DFT results

polar orthorhombic (Pca21) ZrO2 with La on 6.25% of the cation sites and Ta on 6.25% of the cation sites ((001) film at -2% biaxial strain, one quasi-random Zr28La2Ta2O64 cell, uniform polarization reversal with oxygen crossing the cation planes, through Pbcm) was studied in r²SCAN (remark: not checked against measurements), where its ferroelectric switching barrier equals 113.0 meV per formula unit, its E_reversed − E_initial (dopants fixed in place) equals -0.1 meV per formula unit and its spontaneous polarization P_s (half the switched charge along c) equals 67.2 μC cm⁻².

The band of the symmetric C-H stretch of CH2 bonded to C and Ru (mixed with the antisymmetric C-H stretch of CH3 bonded to C; 2 modes per cell) at the reacting site after the step Ru(dmbd)(CO)3 → Ru(dmbd)(CO)2* + CO* (dmbd = 2,3-dimethylbutadiene) on bare Mo(110) (1.1 nm² cell) was studied in r2SCAN+rVV10 (remark: the product may have lower forms), where its average bond length for the stretching mode equals 1.085 Å and its k_∥ (Cartesian, interatomic, along the bond) equals 32.2 eV/Å².

Nb-doped Σ11 (113)[1-10] symmetric tilt grain boundary in fcc Cu (replacing Cu at the most open boundary site, coverage of one solute atom per 0.85 nm²) was studied in r²SCAN (remark: this method missed its lab check), where its E_seg relative to a substitutional site in bulk Cu (negative if bound) equals -0.31 eV.

Ge on C's site next to O on C's site in C (Fd-3m) (charge -1, spin 1/2, about C1 symmetry, nucleus: O with 1 C at 1.31 Å and 1 Ge at 1.71 Å, part of the defect, 1.88 Å from the atom with the most spin) was studied in DD-PBE0 on HSE06 geometries (remark: the sign means little, as η is near 1), where its ¹⁷O quadrupole coupling constant equals -9.03 MHz.

A Ga atom (with a share of the trapped electrons; neighbours O at 1.85, 1.87 and 2.02 Å; nearest metal Ga at 2.55 Å; 1.7 Å from the defect) at an O vacancy (charge 0; the missing O was bonded to 2 Ga and 1 Zn; nearest metals Ga at 1.5 Å, Ga at 1.7 Å, Ga at 3.5 Å, Ga at 3.6 Å and Zn at 3.6 Å) in amorphous gallium zinc oxide with an atomic Ga:Zn ratio of 1:1 was studied in HSE06 ΔSCF on r2SCAN geometries (remark: not checked against measurements; a learned potential made the glass; includes a lasting rearrangement of the glass), where its Ga 2p chemical shift in binding energy, referenced to the average of all Ga sites in the defect-free film equals 0.12 eV.

Within HSE06 on r2SCAN geometries, an H atom (of a hydroxyl; nearest O at 0.999 and 1.79 Å; its O has In at 2.25 Å (which has 6 O), In at 2.36 Å (6 O), In at 2.37 Å (4 O)) at interstitial H (charge -1; as a hydroxyl; nearest metals In at 2.6 Å, In at 2.6 Å, In at 2.7 Å, Ga at 3.1 Å and In at 3.1 Å) in amorphous In-Ga-Zn oxide (In:Ga:Zn = 4:1:1) (remark: such values missed their lab check, which had only other elements; a learned potential made the glass; metals trap two of the electrons, and in HSE06 such forms are almost never as stable as charge +1; includes a lasting rearrangement of the glass) is found to have a ²H C_Q of 0.200 MHz and an EFG asymmetry parameter η of 0.06.

The N_O–Si_Y center in cubic Y2O3 (charge -2, C1 symmetry, local vibrational mode: the 3rd highest of 3, mainly a stretch of O-Si) was studied in r²SCAN (remark: its lab check passed, but had no case like this), where its harmonic ¹⁴N → ¹⁵N isotope shift for the defect N atom equals -0.8 cm⁻¹, its ²⁸Si→³⁰Si isotope shift of the harmonic frequency for the defect's Si atom equals -4.0 cm⁻¹ and its ¹⁶O → ¹⁸O isotope shift of the harmonic frequency for an O atom 1.75 Å from the defect Si atom equals -13.2 cm⁻¹.

Within HSE06 on r2SCAN geometries, a Ga atom (bonded to 4 O; 3.02 Å from the defect) at an O vacancy (charge +2; the missing O was bonded to 1 Ga and 2 Zn; nearest metals Ga at 1.9 Å, Zn at 2.6 Å, Zn at 3.0 Å, Ga at 3.0 Å and Zn at 3.6 Å) in amorphous gallium zinc oxide with an atomic Ga:Zn ratio of 1:2 (remark: such values missed their lab check; a learned potential made the glass) is found to have a ⁷¹Ga quadrupole coupling constant (C_Q) of 19.3 MHz.